1. AuAlTe₂ (R3̄m): r2SCAN static ε_r 12.6
2. zincblende zinc telluride, [001]–[110] shear strain: +1.5%: r²SCAN+D3(BJ)-ATM static ε_r 10.3; vs experimental value: unstrained ZnTe (zincblende, F-43m): static permittivity = 10.1 (single crystal)
3. Bi₃O₄Cl (P4/mmm), lattice fixed to that of Bi₃O₄Br: r2SCAN static ε_r 50.5
4. Sc2TiSnO7 (Cm): r2SCAN static ε_r 11.6
5. RbTaSI4 (C2): r2SCAN static ε_r 7.8
6. Cs₂SrZn₂Se₄ (C2/m): r2SCAN static ε_r 9.6
7. ordered BaHf₀.₇₅Ti₀.₂₅O₃ (Amm2): r2SCAN static ε_r 35.0
8. CsKAuAs (P21/m), at 2 GPa: r2SCAN (remark: doubtful) static ε_r 10.5
9. Ag₂CdGeCl₆ (R3): r2SCAN static ε_r 24.1
10. BAl2N3 (Cc), +1% biaxial strain in the (100) plane: PBEsol static ε_r 9.7
11. Ba₂WO₅ (Pnma): PBEsol static ε_r 80.3
12. CaLaAsTe (R3m): r²SCAN+D3(BJ) static ε_r 17.3